Calculated properties

[r2SCAN+rVV10] ZrNbN2 (P4/mmm), (100) surface plane: work function = 2.54 eV